Computed values

Crystal; Symmetry; Case; Functional; Result
NaLi₂Zr₃Rh₃Sn₃; Imm2, no. 44; -; HISS; lowest optical phonon at the zone centre (negative if imaginary) 106.2 cm⁻¹
NbSiC₂; P6₃mc, no. 186; -; PBEsol; "lowest optical phonon at the zone centre (negative if imaginary) 67.42 cm⁻¹; resistivity from phonons at 300 K (in the basal plane) 51.51 μΩ cm; resistivity from phonons at 300 K (along c) 31.81 μΩ cm; electron-phonon coupling constant λ 0.728; electrons' mean free path at 300 K 3.218 nm"
vanadium silver carbide V₂Ag₂C; R3̄m, no. 166; -; PBEsol; "lowest optical phonon at the zone centre (negative if imaginary) 63.28 cm⁻¹; resistivity from phonons at 300 K (in the basal plane) 25.70 μΩ cm; resistivity from phonons at 300 K (along c) 44.40 μΩ cm; electrons' mean free path at 300 K 4.941 nm"
Ba2CuSi; R3m; -; PET-OMAD-S (machine-learned potential); lowest optical phonon at the zone centre (negative if imaginary) 55.08 cm⁻¹
rubidium silver niobium oxide Rb₂AgNbO₄; I4̄2m, no. 121; with the lattice vectors of Rb₂KNbO₄; HSE06; lowest optical phonon at the zone centre (negative if imaginary) -105.7 cm⁻¹
Ca-Ag-Zn-Hg compound Ca₂Ag₈ZnHg; P6̄m2, no. 187; with the lattice vectors of Sr₂Ag₈ZnHg; PET-MAD-S 1.6 (machine-learned potential); lowest optical phonon at the zone centre (negative if imaginary) 25.22 cm⁻¹
NaInSTe; Cc, no. 9; -; PET-MAD-S 1.6+D3(BJ) (machine-learned potential); lowest optical phonon at the zone centre (negative if imaginary) 46.25 cm⁻¹
silver zinc phosphate; I4̄, no. 82; biaxially strained by -1.6% in the (001) plane; PBEsol; "lowest optical phonon at the zone centre (negative if imaginary) 73.93 cm⁻¹; mean electronic relative permittivity 3.156; long-wavelength refractive index (mean over directions) 1.776; birefringence (extraordinary less ordinary index) 0.002"